Computed values

harmonic transition-state theory on optB88-vdW//rev-vdW-DF2 run on the reaction WCl6* → WCl5* + Cl* on Si-terminated tetragonal WSi2(112) precovered with 6.4 Cl per nm², 1.24 nm² cell (remark: the same calculation in rev-vdW-DF2 missed its lab check on clean surfaces' barriers; the surface itself rearranges; it may split as it lands; a ligand has nearly left the adsorbed molecule; the layer has a lower arrangement that the search missed; the barrier may be too high, as the path starts above the reactants' lowest state; the layer rearranges into a higher form than its reference, and a lower one may exist; may include a further rebuilding of the surface; may be too fast, as any rise to the separated fragments isn't counted) finished: log10 k_f(200 °C) in s⁻¹ = 8.2, log10 k_f(300 °C) in s⁻¹ = 8.9, log10 k_f(400 °C) in s⁻¹ = 9.4
ωB97M-V//r²SCAN+rVV10 run on fluorinated β-Ga2O3(010) with 11.6 F/nm², ligand transfer F* + GaCl3 → Cl* + GaFCl2, which hands Cl to a top Ga atom (originally bonded to 3 F and 2 O), 1.37 nm² supercell (remark: not checked against measurements; the ligand ends on another atom; the surface is metastable, as it has a lower form) finished: ΔE_r from the lowest-energy bound state found to the separated products = 2.13 eV
r²SCAN+rVV10 run on PH3 adsorbed on hydroxylated m-ZrO2(001), 7.5 bridging OH nm⁻², non-dissociative adsorption, θ = 0.93 nm⁻² finished: adsorption-induced deformation energy of the surface = 0.20 eV, adsorbate distortion energy = 0.03 eV, adsorbate-surface interaction energy E_int at the adsorbed geometry = -0.76 eV, dispersion component of the adsorption energy from the nonlocal correlation functional = -0.22 eV, ZPE change on adsorption = 0.07 eV, largest harmonic wavenumber of the adsorbed species = 2447 cm^-1
PBEsol (partly with r²SCAN force constants) + T-matrix and Boltzmann transport run on cubic ZnTe, Ga-on-Zn substitution (Ga_Zn), q = +1, no scattering by free electrons or holes (remark: the same calculation in r2SCAN missed its lab check on dopants that give free carriers; the defect's scattering is probably a little low) finished: lattice contribution to the thermal conductivity at 300 K with 1 × 10¹⁷ defects per cm³ = 21.6 W/(m·K), phonon heat conductivity for 1 × 10¹⁸ defects per cubic centimetre at 300 K = 21.6 W/(m·K), lattice heat conductivity for 1 × 10¹⁹ defects per cubic centimeter at 300 K = 21.5 W/(m·K), k_ph (300 K, defect conc. 1e20 cm⁻³) = 20.5 W/(m·K), lattice thermal conductivity at 300 K for a defect concentration of 1 × 10²¹ cm⁻³ = 14.8 W/(m·K)
rev-vdW-DF2 run on CH2OH coadsorbed with acac on Rh(211) (acac preadsorbed at 1.7 nm⁻²), 1.78 nm² cell, acac: acetylacetonate (remark: this method missed its lab check on clean surfaces) finished: formation energy referenced to gas-phase CH4, H2O and H2 = 0.59 eV
LAK on r²SCAN geometries run on ZnTe (F-43m) with Al on 1.56% of the Zn sites (2.8×10²⁰ cm⁻³), periodic array of neutral dopants, at the undoped r2SCAN+rVV10 lattice, no spin-orbit coupling (remark: the same calculation in HSE06 missed its lab check; the sampled k-points may miss some valleys) finished: absorption-edge blueshift for the pristine host with as many added electrons and a uniform compensating background = 0.432 eV, m*_e,opt of the undoped host at matched carrier density with jellium compensation = 0.234 mₑ, unscreened ω_p of the jellium-compensated pristine host at equal electron concentration = 1.28 eV
transition-state theory on PBEsol with r²SCAN+rVV10's prefactor run on Sn/Zn(0001) (single adatom, B step, triangular microfacet) (remark: the same calculation in r2SCAN+rVV10 missed its lab check on barriers) finished: interlayer mass-transport rate per path, hopping mechanism, downward, at 25 °C = 0.24 s⁻¹, interlayer mass-transport rate per path, hopping mechanism, downward, at 100 °C = 98 s⁻¹, interlayer mass-transport rate per path, hopping mechanism, downward, at 250 °C = 94000 s⁻¹, interlayer mass-transport rate per path, hopping mechanism, downward, at 400 °C = 4.2e+06 s⁻¹
r²SCAN+rVV10 run on 6-atom rhenium nucleus on the clean monoclinic HfO2(-111) surface, lowest-energy 3D or upright configuration finished: smallest Re-Re separation within the cluster = 2.39 Å, d_min to surface O = 2.10 Å, overall charge state of the cluster from Bader charge analysis = 0.42 e, net Hirshfeld spin moment of the cluster = 2.1 μB, metal–support adhesion energy of the whole cluster, with the free cluster held in its adsorbed shape (positive if bound) = 7.91 eV